According to r2SCAN, orthorhombic intermetallic ScHfOs2Ir6 (Amm2, #38) has a bulk modulus B0 of 289 GPa.